Calculated properties

At the r2SCAN+U level, Li2VF4 (Imma) shows a magnetic moment per atom of 0.00 μB per atom. At the DFT (r2SCAN) level, Na3Tl(PO4)2 (C2/m, monoclinic) shows a thallium electric field gradient (V_zz) of -10.1 ×10²¹ V/m², a η_Q(Tl) of 0.58, a phosphorus electric field gradient (V_zz) of -2.14 ×10²¹ V/m² and a η_Q(P) of 0.32.